Compound	Space group	System	Theory	Remark	O 1s core-level shift relative to the perfect crystal [eV]
magnesium monoxide	Fm-3m, cubic	C_O defect, charge +4, atom: O with 1 C at 1.47 Å and 6 Mg at 2.15 to 2.46 Å, 1.5 Å from the defect	PBEsol ΔSCF on r²SCAN geometries	such values missed their lab check	3.66